crystal & space group & theory & cell volume per atom [Å3/atom] \\
\hline
Co₄In₄Sn₂BiSb & Pm & PET-OMat-S (machine-learned potential) & 20 \\